Calculated properties

LaInO3 [P2_1/m, no. 11], (010) slab, film thickness 6.1 Å; PBEsol; theoretical minimum direct band gap: 2.466 eV